Simulation summary

Crystal & Space group & Method & Remark & ΔH_mix relative to CsNaMg2P2 (P4mm) and CsNaMg2As2 (P4mm) [meV/atom] \\
\hline
CsNaMg2AsP & Imm2 & MS2 & doubtful: it includes the strain energy of another functional's geometry & 1.353 \\